SevenNet-l3i5 (machine-learned potential) predicts that AlGa2PAs2 [No. 44] has a V/N of 22.6 Å^3/atom.
r2SCAN gives ordered Cs2Sn0.5Ge0.5Cl6 [No. 166] a V/N of 31.4 Å^3/atom.